First-principles data

optB88-vdW//rev-vdW-DF2 predicts that H2O adsorbed on Mo(110) precovered with 5.3 Cl per nm² (1.12 nm² cell) (remark: the same calculation in rev-vdW-DF2 missed its lab check on clean surfaces) has a chemisorption or physisorption energy (negative if bound) of -0.65 eV and an adsorption energy penalty vs. the clean surface (positive = weaker binding) of 0.04 eV.
r²SCAN on HSE06 geometries gives Be_Ga–Li_Ga in beta-gallium oxide (charge -2, spin 1/2, on the Ga site with 4 O at a mean 1.84 Å and the Ga site with 6 O at a mean 2.00 Å, about C1 symmetry, nucleus: O with 1 Be at 1.66 Å and 2 Ga at 1.93 Å, 2.6 Å from the atom with the most spin) an eQV_zz/h at the ¹⁷O nucleus of 4.40 MHz and a Voronoi atomic spin population ρ of 0.058 electrons.
r²SCAN+rVV10 gives a shorted FeCAP made of (001)-oriented Pca21 Hf0.5Zr0.5O2 and (100)-oriented, oxygen-terminated IrO2 electrodes (8 cation planes thick, ordered alloy, rutile IrO2 strained to fit the film, abrupt single-domain model, polarization counted from cubic fluorite, with 1/2 O added and 1/2 H added for each outermost cation at its top interface, at the top electrode) (remark: this method missed its lab check; sensitive to spin; includes any change in the interface's bonding) a change in electron Schottky barrier height on polarization reversal (P away from minus toward the electrode) of 0.08 eV and an effective screening length of the electrodes of 0.008 angstrom.
ωB97M-V//ωB97X-D3(BJ) predicts that the reactant complex of the gas-phase ligand exchange NbH3Cp2 + Al(CH3)3 → NbH3(CH3)Cp + Al(CH3)2Cp (singlet) (remark: not checked against measurements) has a relative enthalpy at 298 K (vs. separated reactants) of -68.2 kJ/mol.
r2SCAN predicts that the point defect Nb_Si in palladium silicide [P-62m] (lowest-energy inequivalent site) has a Nb Bader charge of 1.45 e, a local magnetic moment on Nb of 0 μ_B, a relaxation volume of 8.8 Å³, a nearest Nb–Pd separation of 2.58 angstrom and a nearest Nb–Si separation of 2.84 angstrom.
r²SCAN with HSE06 band edges gives the point defect Ru_i in Al7BN8 [Cm] (alloy with ordered site occupancies) (remark: a lower state may be missing; less sure for a partly filled d or f shell; a charge may not be stable; an unsure finite-size correction; the host's gap may be too narrow) a (4+/3+) CTL above the VBM of 0.07 eV and a (4+/3+) CTL below the CBM of 5.01 eV.
rev-vdW-DF2//r²SCAN+rVV10 predicts that the etch step (*O)3SiF + HF(g) → (*O)2SiF2 + *OH (HF breaking the Si-O back bond; biaxially strained by +2%) on α-cristobalite SiO2 cut along the (101) plane and hydroxylated to 4.9 Q³ Si–OH groups per nm² (1.70 nm² slab model) (remark: not checked against measurements) has a ΔE_ads prior to reaction (< 0 when bound) of -0.68 eV, a ΔE (separated reactants → product) of -0.02 eV and an energy of reaction from isolated reactants to product at the most favorable site sampled of -0.34 eV.
harmonic transition-state theory on r²SCAN+rVV10//rev-vdW-DF2 gives the reaction Ru(Me-amd)2(CO)2* → Ru(Me-amd)2(CO)* + CO* on Ru(10-15) precovered with 5.9 CH3 per nm² (1.69 nm² cell, Me-amd: N,N'-dimethylacetamidinate) (remark: the same calculation in rev-vdW-DF2 missed its lab check on clean surfaces' barriers; the layer rearranges into a higher form than its reference, and a lower one may exist; the saddle has no imaginary mode on a rigid slab; the search may have missed a lower arrangement of the layer; may be too fast, as any rise to the separated fragments isn't counted) a 200 °C forward rate constant, log10(k/s⁻¹) of 7.2, a 300 °C forward rate constant, log10(k/s⁻¹) of 8.2 and a 400 °C forward rate constant, log10(k/s⁻¹) of 8.9.
HSE06 ΔSCF on r²SCAN+rVV10 geometries gives a C atom (bonded to O and 2 C) of intact adsorbed acetylacetone (enol) on bare (111) slab of bixbyite-phase In2O3 (adsorbed at a surface density of 0.56 × 10¹⁴ per cm²) (remark: not checked against measurements; at best metastable, as a reacted form is lower) a C 1s core-electron binding energy shift (ΔCEBE) relative to C attached to O and 2 C in gas-phase 2,4-pentanedione, with bond lengths to heavy atoms of 1.25, 1.43 and 1.50 Å of -1.93 eV.
TASK gives the oxygen interstitial (O_i) in the vicinity of the bixbyite In2O3(001)–amorphous Al2O3 interface (7.5 Å into the bixbyite In2O3 from interface 1, bonded to 1 In + 2 O at charge +2, bonded to 4 In at charge -2) (remark: one site in one model; shallow levels aren't counted; the defect moves or rebonds away from this site; its depth differs with its charge) a thermodynamically stable charge state q at EF = Ev of bixbyite In2O3 of 1 e and a lowest-energy charge state when the Fermi level lies at the conduction band edge of bixbyite In2O3 of -2 e.
r2SCAN gives He migration by the interstitial mechanism in CoAl [Pm-3m] (at the highest saddle for diffusion in three dimensions, He next to 1 Al and 1 Co) (remark: run without spin, though r2SCAN would give the crystal moments) an energy ħω of the lower of the two He modes transverse to the diffusion path (frozen lattice) of 54 meV and a ħω of He (stiffer of two modes perpendicular to the path, fixed host) of 111 meV.
rev-vdW-DF2 gives atomic H on TaSi2(10-12), Si termination, precovered by 11.8 Si per nm² (lateral cell area: 1.53 nm²) an adsorbate net charge from Bader charge analysis of -0.61 e, a ΔΦ (after minus before adsorption) of -0.10 eV and an upper end of the adsorbate's harmonic vibrational spectrum of 2058 1/cm.
rev-vdW-DF2 gives the reaction Co(CH3C(O)CC(CH3)O)* → Co* + CH3C(O)CC(CH3)O* on Co/Si-terminated CoSi2(110) (remark: the barrier may be too low, as DFT didn't follow the whole path) a Co-C bond length in the transition state (breaking bond) of 2.70 angstrom, an abs(ν_imag) at the TS, rigid slab of 10 1/cm, a net Bader charge of the adsorbate at the transition state of -1.59 e and a zero-point vibrational energy correction to the forward reaction barrier of 0.02 eV.
r2SCAN predicts that N on O's site in PbZrO3 [Pbam] (on the 4f site with 2 Zr neighbours at a mean 2.05 Å) (remark: this charge state isn't settled) has a shortest N–O separation, defect charge +5 of 1.30 angstrom, a N displacement from the ideal lattice site, charge state +5 of 1.65 angstrom, a shortest N–O separation, defect charge +2 of 1.37 angstrom, a N displacement from the ideal lattice site, charge state +2 of 0.67 angstrom, a shortest N–Zr separation, defect charge -1 of 2.08 angstrom and a N displacement from the ideal lattice site, charge state -1 of 0.21 angstrom.
rev-vdW-DF2//r²SCAN+rVV10 gives the ligand transfer F* + SOCl2 → Cl* + SOFCl, which hands Cl to the added Zr atom (originally bonded to 6 F) on β-ZrF4(100) with one added ZrF4 unit (1.54 nm² cell) (remark: not checked against measurements) a ΔE_ads before reaction (negative if bound) of -0.69 eV, a reaction energy from the separated reactants to the separated products of 0.32 eV, an energy of the adsorbed products relative to the separated reactants, before desorption of 0.01 eV and a desorption energy of the product molecule of 0.31 eV.
r2SCAN gives Sn_Hf–Cu_i in m-hafnium oxide (q = +3) (remark: such values missed their lab check) an initial-state O 1s core-level binding-energy shift relative to the perfect crystal (single atom 3.1 Å from the defect center, lower value of the 2 inequivalent sites at that distance) of 0.65 eV, an initial-state O 1s core-level binding energy shift relative to the pristine crystal for an atom 3.1 Å from the defect center (higher value of 2 inequivalent site types at that distance) of 0.75 eV, a defect-induced change in the 1s binding energy of one oxygen atom 3.4 Å from the center of the defect (initial-state model, relative to the perfect crystal) of 0.66 eV, a defect-induced change in the 1s binding energy of one oxygen atom 3.5 Å from the center of the defect (initial-state model, relative to the perfect crystal) of 0.82 eV, a defect-induced change in the 1s binding energy of one oxygen atom 3.6 Å from the center of the defect (initial-state model, relative to the perfect crystal) of 1.94 eV and a defect-induced change in the 1s binding energy of one oxygen atom 3.7 Å from the center of the defect (initial-state model, relative to the perfect crystal) of 0.71 eV.